First-principles data

Within HSE, ZnSrOTe in No. 186 is found to have a computed Eg^dir of 2.89 eV, a computed energy gap including spin-orbit interaction of 2.60 eV and a computed direct gap Eg,dir with spin-orbit coupling included of 2.60 eV.